| compound | symmetry | case | theory | remark | result |
|---|---|---|---|---|---|
| β-silicon nitride | - | vacancy–H defect pair (V_N–H_i) | r²SCAN | the host may rearrange around v_N–H_i(0) | ε(2+/0) − Ev 1.03 eV; ε(0/2−) − Ev 3.51 eV |
| ScPSe3S | P-1, No. 2 | - | r2SCAN+rVV10 | - | out-of-plane distance between a layer's outermost nuclei 5.20 angstrom; center-to-center distance between adjacent layers in the bulk 6.92 angstrom; minimum interlayer atom–atom distance 3.62 angstrom |
| Cs2Al2As2O7 | Imm2 | (010) surface, ending in half a plane of Cs2O over AlO, from the bulk band edges | r²SCAN | - | valence band maximum below the vacuum level 4.86 eV |
| PdSe2 (palladium diselenide) | P2_1/c, No. 14 | Cl replacing Se (Cl_Se), under the most favorable growth conditions for the defect | r2SCAN+rVV10 with HSE06 band edges | further charges may be stable | formation energy at the VBM for charge state +1 1.83 eV; formation energy at the VBM for charge state 0 1.18 eV; formation energy at the VBM for charge state -1 1.89 eV |